Calculated properties

According to r2SCAN, CdCl3 in C2 (remark: doubtful: it relaxed to a cell whose proportions differ from the given one's by over 8%) has an electron band mass of 1.73 m0.

At the PET-OMat-S (machine-learned potential) level, Zr3Ru2Cu in Cmmm shows a lowest zone-centre optic mode frequency (negative when imaginary) of 62.90 cm⁻¹.

According to PBEsol, Ca3Mn2FeO9 in P3m1 has a magnetization M of 0.27 μB per atom.

According to CHGNet 0.3.0 (machine-learned potential), MnAl in Pm-3m (uniaxial strain ∥ [111]: +1.5%, transverse dimensions constant) has an elastic strain energy of 1.606 meV atom⁻¹ and a uniaxial stress σ (positive in tension) of 2.280 GPa.

At the LDA level, GeH4 in I-43m shows an absorption edge at α = 10 μm⁻¹ of 5.563 eV, a 589 nm reflectivity of 10.46 %, a refractive index at 589 nm of 1.956, an extinction coefficient k at 589 nm of 0.000, a refractive index at 193 nm of 2.262 and an extinction coefficient k at 193 nm of 1.812.

At the EV93 level, CsLiZnTe2 in I-4m2 shows an electron band mass of 0.25 m0.

According to r2SCAN, GaAl6NAs6 in Cm (uniaxial strain ∥ [100]: +1.2%) has a calculated Eg (direct) of 0.731 eV.

According to WC, SnGePb8 in Imm2 has an average volume per atom of 39.3 A^3/atom.

At the AM05 level, MoPt2Co in Cmcm shows a magnetization M of 0.13 μB per atom.

According to MGGAC, TiCoSi in Pnma ((001) in-plane biaxial strain of -0.8%) has a density of states within about 0.4 eV of the Fermi energy of 0.698 states/eV per atom.

At the PET-OMat-S+D3(BJ) (machine-learned potential) level, SiCl4 in I-43m shows a bulk modulus K of 4 GPa.

At the HSE06+D3(BJ) level, HfO3 in Cmcm shows a calculated Eg (direct) of 5.535 eV.

According to LDA, Co6BGa2 in P-62m (spins alternating (0001) planes) has a magnetization M of 0.00 μB per atom.

According to r2SCAN+rVV10, TaPtNi2 in P4/mmm has a ΔHf of -0.37 eV atom⁻¹.

At the r2SCAN level, CaAgGa3 in I4mm shows an average volume per atom of 20.0 A^3/atom.

At the MACE-MPA-0 (machine-learned potential) level, HfNb6P4 in P-6m2 shows a ΔHf of -0.88 eV atom⁻¹.

At the r2SCAN level, Ti3MoB4 in R-3m shows a density of states within about 0.2 eV of the Fermi energy of 0.388 states/eV per atom.

According to HSE06+D3(BJ), C3H5N5 in P21/c (at 4 GPa) has a calculated Eg (direct) of 4.797 eV.

According to MACE-MPA-0 (machine-learned potential), Lu2O2Cl5 in Cmmm has a lowest zone-centre optic mode frequency (negative when imaginary) of -42.40 cm⁻¹.

According to PBEsol+DMFT, Ca3NiN3 in Cmcm has a maximum dynamically screened moment of a d shell in the paramagnetic state of 0.319 μB, a largest instantaneous d-electron local moment of 1.059 μB and a mass enhancement factor of 1.439.

At the mBEEF level, AuAg2Sn4 in C2/m (remark: doubtful: it includes the strain energy of another functional's geometry) shows a ΔHf of -0.08 eV atom⁻¹.

According to PBEsol, W2Co3Ni3 in R32 (+0.75% biaxial strain in the (0001) plane) has an average volume per atom of 11.6 A^3/atom.

According to MACE-MPA-0 (machine-learned potential), Ca2ScAgS4 in P2/m has a bulk modulus K of 61 GPa.

At the rVV10 level, W3ZrS6Te2 in Imm2 (+2% uniaxial strain along [001]) shows an average volume per atom of 21.9 A^3/atom.